DFT results

InGaZnO4 (amorphous), O vacancy (charge +1; the missing O was bonded to 2 In, 1 Ga and 1 Zn; nearest metals In at 1.8 Å, In at 2.1 Å, Ga at 2.1 Å, Zn at 2.7 Å and In at 3.1 Å); LAK on r2SCAN geometries (remark: not checked against measurements; a learned potential made the glass); overall ESR hyperfine broadening from In, Ga and H nuclei (standard deviation σ) 286.2 mT; second-moment width √M2 of the full In, Ga and H ESR hyperfine envelope omitting the nucleus with the largest share of M2 119.7 mT; unpaired-spin participation ratio relative to the cell size (about 170 atoms) 0.055